Simulation summary

[DFT (PBEsol)] TiTa2CN2 [P-3m1]: elastic tensor component C33 = 518.9 GPa, elastic tensor component C44 = 233.0 GPa, Drude plasma energy ħω_p averaged over directions = 8.329 eV, in-plane Drude plasma frequency = 8.326 eV, c-axis Drude plasma frequency = 8.334 eV, ρ × λ (directional average) = 6.061 10⁻¹⁶ Ω m²
[DFT (PBEsol)] Au1 Br1 Ca2 O2 [#166]: elastic tensor component C33 = 112.2 GPa, elastic tensor component C44 = 16.87 GPa, VRH Poisson's ratio = 0.338, aggregate compressional wave velocity VP = 4.094 km s⁻¹, polycrystalline shear wave velocity = 2.024 km s⁻¹, θD^el = 251.5 K
[DFT (PBEsol)] SrRu2SiP [I4mm]: elastic tensor component C33 = 94.38 GPa, elastic tensor component C44 = 75.79 GPa, Drude plasma energy ħω_p averaged over directions = 4.067 eV, in-plane Drude plasma frequency = 3.687 eV, c-axis Drude plasma frequency = 4.737 eV, ρ × λ (directional average) = 15.62 10⁻¹⁶ Ω m²
[DFT (PBEsol)] Ba1 Cl1 La1 O2 [#99]: elastic tensor component C33 = 43.15 GPa, elastic tensor component C44 = 4.60 GPa, VRH Poisson's ratio = 0.358